a single oxygen vacancy flanked by 2 N that substitute for 2 O, near the interface of amorphous HfO₂ on amorphous In₂O₃ (in the amorphous In₂O₃, 0.6 Å away from interface 1) was studied in HSE06 (remark: one site in one model; one charge is only metastable; the glass itself may hold the carrier; a nearby site is lower; a lower state of another sort isn't counted; includes a wider rearrangement of the stack; an unsure charge correction; this method missed its lab check), where its trap energy ET − EV for the +5/+4 transition, with respect to the a-In₂O₃ valence band equals 2.84 eV.